- hydroxylated monoclinic HfO2(-111), with 2.3 terminal OH and 2.3 bridging OH per nm², C atom (bonded to 3 H and C; 1.6 Å above the adsorbate-free surface's top heavy atom) of intact adsorbed ZnEt2, coverage 0.76 per nm²: PBEsol ΔSCF on r²SCAN+rVV10 geometries (remark: not checked against measurements) core-level C 1s binding-energy shift (relative to C bonded to 3 H and C in gaseous ZnEt2) -0.93 eV
- tetragonal Mo2N (I4_1/amd, no. 141), vacancy-mediated Ta diffusion, Mo-site species + V_Mo pair, chemical-potential range cut off by elemental precipitation or spontaneous vacancies, stability against other compounds not imposed: r²SCAN (remark: this method missed its lab check; the host's order may not be its lowest; the perfect host can distort, which makes this less sure; a lower path may be missing; diffusion in real samples may be far faster) activation energy for diffusion including vacancy formation in the molybdenum-rich limit 2.66 eV, activation energy for diffusion including vacancy formation in the nitrogen-rich limit 2.64 eV